According to DFT-PBEsol, Be1 Hf1 Si1 (space group P6_3/mmc) (r2SCAN-optimized geometry) has a ballistic conductance per unit area across the (0001) plane of 0.195 ×10¹⁵ S/m², a ballistic conductance per unit area across the (10-10) plane of 0.185 ×10¹⁵ S/m², a ballistic conductance per unit area across the (11-20) plane of 0.183 ×10¹⁵ S/m² and a ballistic conductance per unit area across the (10-11) plane of 0.188 ×10¹⁵ S/m².

According to DFT (r2SCAN), B2 Mo2 Ni1 (space group Immm) (structure optimized with r2SCAN, axes chosen so that c > b > a) has a ballistic conductance per unit area across the (001) plane of 0.434 ×10¹⁵ S/m², a ballistic conductance per unit area across the (100) plane of 0.422 ×10¹⁵ S/m², a ballistic conductance per unit area across the (010) plane of 0.456 ×10¹⁵ S/m², a ballistic conductance per unit area across the (110) plane of 0.448 ×10¹⁵ S/m², a ballistic conductance per unit area across the (101) plane of 0.419 ×10¹⁵ S/m² and a ballistic conductance per unit area across the (011) plane of 0.455 ×10¹⁵ S/m².

According to LAK, B1 Ir1 Pd1 (space group Fdd2) (DFT-r2SCAN optimised structure, c0 < a0 < b0) has a ballistic conductance per unit area across the (111) plane of 0.456 ×10¹⁵ S/m².

According to DFT-PBEsol, B1 C1 Mo2 (space group Cmcm) (DFT-r2SCAN optimised structure, c0 < a0 < b0) (remark: the lattice has imaginary phonons at 295 K in one or more functionals) has a ballistic conductance per unit area across the (111) plane of 0.758 ×10¹⁵ S/m².

At the DFT (r2SCAN) level, B6 Ni12 Sr1 (space group R-3m) (r2SCAN-optimized geometry) shows a ballistic conductance per unit area across the (0001) plane of 0.531 ×10¹⁵ S/m², a ballistic conductance per unit area across the (10-10) plane of 0.526 ×10¹⁵ S/m², a ballistic conductance per unit area across the (11-20) plane of 0.515 ×10¹⁵ S/m² and a ballistic conductance per unit area across the (10-11) plane of 0.522 ×10¹⁵ S/m².

At the DFT-PBEsol level, Cu1 Ge6 Y2 (space group Amm2) (r2SCAN cell and atomic positions, with c > a > b) shows a ballistic conductance per unit area across the (001) plane of 0.231 ×10¹⁵ S/m², a ballistic conductance per unit area across the (100) plane of 0.349 ×10¹⁵ S/m², a ballistic conductance per unit area across the (010) plane of 0.360 ×10¹⁵ S/m², a ballistic conductance per unit area across the (110) plane of 0.324 ×10¹⁵ S/m², a ballistic conductance per unit area across the (101) plane of 0.346 ×10¹⁵ S/m² and a ballistic conductance per unit area across the (011) plane of 0.356 ×10¹⁵ S/m².

According to hybrid DFT (HSE06), Al1 Ni2 Sc1 (space group Fm-3m) (r2SCAN-optimized geometry) has a ballistic conductance per unit area across the (001) plane of 0.730 ×10¹⁵ S/m², a ballistic conductance per unit area across the (110) plane of 0.858 ×10¹⁵ S/m² and a ballistic conductance per unit area across the (111) plane of 0.940 ×10¹⁵ S/m².

At the LAK level, Heusler Pd2ScAl (remark: not checked against measurements; the lattice has imaginary phonons at 295 K in one or more functionals) shows a ballistic conductance per unit area across the (001) plane of 0.686 ×10¹⁵ S/m², a ballistic conductance per unit area across the (110) plane of 0.786 ×10¹⁵ S/m², a ballistic conductance per unit area across the (111) plane of 0.853 ×10¹⁵ S/m² and a ⟨G/A⟩ in the ballistic limit, averaged over all plane normals of 0.782 ×10¹⁵ S/m².

At the DFT-PBEsol level, Lu3 Pd4 (space group R-3) (r2SCAN-optimized geometry) shows a ballistic conductance per unit area across the (0001) plane of 0.337 ×10¹⁵ S/m², a ballistic conductance per unit area across the (10-10) plane of 0.334 ×10¹⁵ S/m², a ballistic conductance per unit area across the (11-20) plane of 0.338 ×10¹⁵ S/m² and a ballistic conductance per unit area across the (10-11) plane of 0.339 ×10¹⁵ S/m².

According to r2SCAN + spin-orbit coupling, B7 Re1 Y3 (space group Cmcm) (r2SCAN-optimized geometry with lattice parameters a < c < b) has a ballistic conductance per unit area across the (111) plane of 0.240 ×10¹⁵ S/m².

At the hybrid DFT (HSE06) level, Ag1 O1 (space group P4_2/mmc) (r2SCAN-optimized geometry) shows a ballistic conductance per unit area across the (001) plane of 0.449 ×10¹⁵ S/m², a ballistic conductance per unit area across the (100) plane of 0.309 ×10¹⁵ S/m², a ballistic conductance per unit area across the (110) plane of 0.324 ×10¹⁵ S/m², a ballistic conductance per unit area across the (101) plane of 0.382 ×10¹⁵ S/m² and a ballistic conductance per unit area across the (111) plane of 0.367 ×10¹⁵ S/m².

At the TASK level, L12 Al3Zr (remark: not checked against measurements) shows a ballistic conductance per unit area across the (001) plane of 0.740 ×10¹⁵ S/m², a ballistic conductance per unit area across the (110) plane of 0.735 ×10¹⁵ S/m², a ballistic conductance per unit area across the (111) plane of 0.728 ×10¹⁵ S/m² and a ⟨G/A⟩ in the ballistic limit, averaged over all plane normals of 0.738 ×10¹⁵ S/m².

According to DFT (r2SCAN), Cu1 Mg2 (space group Fddd) (structure optimized with r2SCAN, axes chosen so that c > b > a) has a ballistic conductance per unit area across the (111) plane of 0.562 ×10¹⁵ S/m².

According to DFT (r2SCAN), CrB-type ScSi (DFT-r2SCAN optimised structure, c0 < a0 < b0) has a ballistic conductance per unit area across the (001) plane of 0.819 ×10¹⁵ S/m², a ballistic conductance per unit area across the (100) plane of 0.251 ×10¹⁵ S/m², a ballistic conductance per unit area across the (010) plane of 0.321 ×10¹⁵ S/m², a ballistic conductance per unit area across the (110) plane of 0.269 ×10¹⁵ S/m², a ballistic conductance per unit area across the (101) plane of 0.628 ×10¹⁵ S/m² and a ballistic conductance per unit area across the (011) plane of 0.773 ×10¹⁵ S/m².

According to hybrid DFT (HSE06), MgAg2In (space group Fm-3m) (r2SCAN structure) (remark: the lattice has imaginary phonons at 295 K in one or more functionals) has a ballistic conductance per unit area across the (001) plane of 0.612 ×10¹⁵ S/m², a ballistic conductance per unit area across the (110) plane of 0.606 ×10¹⁵ S/m² and a ballistic conductance per unit area across the (111) plane of 0.632 ×10¹⁵ S/m².

At the hybrid DFT (HSE06) level, δ-Pd2Al3 (space group P-3m1) (r2SCAN-optimized geometry) shows a ballistic conductance per unit area across the (0001) plane of 0.442 ×10¹⁵ S/m², a ballistic conductance per unit area across the (10-10) plane of 0.559 ×10¹⁵ S/m², a ballistic conductance per unit area across the (11-20) plane of 0.549 ×10¹⁵ S/m² and a ballistic conductance per unit area across the (10-11) plane of 0.532 ×10¹⁵ S/m².

At the DFT-PBEsol level, Hg3 Tl1 (space group Pm-3m) (r2SCAN-optimized geometry) shows a ballistic conductance per unit area across the (001) plane of 0.528 ×10¹⁵ S/m², a ballistic conductance per unit area across the (110) plane of 0.530 ×10¹⁵ S/m² and a ballistic conductance per unit area across the (111) plane of 0.538 ×10¹⁵ S/m².

At the DFT (r2SCAN) level, Hf1 Sb2 (space group P4/nmm) (r2SCAN-optimized geometry) shows a ballistic conductance per unit area across the (001) plane of 0.203 ×10¹⁵ S/m², a ballistic conductance per unit area across the (100) plane of 0.486 ×10¹⁵ S/m², a ballistic conductance per unit area across the (110) plane of 0.439 ×10¹⁵ S/m², a ballistic conductance per unit area across the (101) plane of 0.449 ×10¹⁵ S/m² and a ballistic conductance per unit area across the (111) plane of 0.426 ×10¹⁵ S/m².

According to hybrid DFT (HSE06), PtSn4-type IrSn4 (DFT-r2SCAN optimised structure, c0 < a0 < b0) has a ballistic conductance per unit area across the (001) plane of 0.372 ×10¹⁵ S/m², a ballistic conductance per unit area across the (100) plane of 0.383 ×10¹⁵ S/m², a ballistic conductance per unit area across the (010) plane of 0.303 ×10¹⁵ S/m², a ballistic conductance per unit area across the (110) plane of 0.387 ×10¹⁵ S/m², a ballistic conductance per unit area across the (101) plane of 0.400 ×10¹⁵ S/m² and a ballistic conductance per unit area across the (011) plane of 0.382 ×10¹⁵ S/m².

According to hybrid DFT (HSE06), Pd3 Te2 (space group Cmcm) (r2SCAN-optimized geometry with lattice parameters a < c < b) has a ballistic conductance per unit area across the (111) plane of 0.605 ×10¹⁵ S/m².

According to DFT-PBEsol, Al3 Ni1 Y1 (space group Pnma) (r2SCAN cell and atomic positions, with c > a > b) has a ballistic conductance per unit area across the (111) plane of 0.532 ×10¹⁵ S/m².

According to hybrid DFT (HSE06), Ir3 La1 (space group R-3m) (r2SCAN-optimized geometry) has a ballistic conductance per unit area across the (0001) plane of 0.386 ×10¹⁵ S/m², a ballistic conductance per unit area across the (10-10) plane of 0.423 ×10¹⁵ S/m², a ballistic conductance per unit area across the (11-20) plane of 0.422 ×10¹⁵ S/m² and a ballistic conductance per unit area across the (10-11) plane of 0.424 ×10¹⁵ S/m².

At the DFT-PBEsol level, Ba1 Cu8 P4 (space group I4/m) (r2SCAN-optimized geometry) shows a ballistic conductance per unit area across the (001) plane of 0.485 ×10¹⁵ S/m², a ballistic conductance per unit area across the (100) plane of 0.277 ×10¹⁵ S/m², a ballistic conductance per unit area across the (110) plane of 0.282 ×10¹⁵ S/m², a ballistic conductance per unit area across the (101) plane of 0.472 ×10¹⁵ S/m² and a ballistic conductance per unit area across the (111) plane of 0.460 ×10¹⁵ S/m².

According to r2SCAN + spin-orbit coupling, Cu3 Mg2 Si1 (space group P6_3/mmc) (remark: not checked against measurements) has a ballistic conductance per unit area across the (0001) plane of 0.654 ×10¹⁵ S/m², a ballistic conductance per unit area across the (10-10) plane of 0.396 ×10¹⁵ S/m², a ballistic conductance per unit area across the (11-20) plane of 0.413 ×10¹⁵ S/m², a ballistic conductance per unit area across the (10-11) plane of 0.483 ×10¹⁵ S/m² and a ⟨G/A⟩ in the ballistic limit, averaged over all plane normals of 0.510 ×10¹⁵ S/m².